First-principles data

At the r²SCAN level, AcNiZn2 [Pnma] shows a formation energy per atom of -0.29 eV per atom.
At the r²SCAN level, Ag2InAlTe4 [I-4, no. 82] shows a formation energy per atom of -0.41 eV per atom.
According to r2SCAN+U, PtVO3 [P-1, no. 2] has a formation energy per atom of -1.54 eV per atom.
According to r²SCAN, YScAl [P6_3/mmc, no. 194] has a formation energy per atom of -0.34 eV per atom.
According to r²SCAN, hexagonal Li2O2 has a formation energy per atom of -1.52 eV per atom. Experiment gives Li2O2 (P63/mmc) a formation enthalpy of -151.9 kcal/mol (298 K).
According to r2SCAN+rVV10, CuAl2Se4 [I-42m, no. 121] has a formation energy per atom of -0.74 eV per atom.
According to r2SCAN+U, Tl2MoF5 [C2/c, no. 15] has a formation energy per atom of -2.40 eV per atom.
At the r2SCAN+rVV10 level, Hg4TeSe2S [I-42m] shows a formation energy per atom of -0.20 eV per atom.
According to r²SCAN, Nb5Se4 [I4/m] has a formation energy per atom of -0.80 eV per atom.
According to r2SCAN+rVV10, half-Heusler HoPtSb has a formation energy per atom of -1.37 eV per atom.
According to r²SCAN, Ba4ZrNb9O18 [I4/mmm, no. 139] has a formation energy per atom of -2.89 eV per atom.
According to r2SCAN+rVV10, Ba3Cd2P4 [C2/m, no. 12] has a formation energy per atom of -1.00 eV per atom.